Simulation summary

Cd2Hg2MgZn5Se10 in Pm, No. 6 by r2SCAN50 (remark: doubtful: it includes the strain energy of another functional's geometry) → formation energy referenced to the R3m phases of CdHgZn3Se5 and CdHgMg3Se5 2.849 meV/atom